Formula	Space group	Method	Computed band gap [eV]
Y2Pt3CuAl2 intermetallic	P3m1	DFT (r2SCAN)	0.00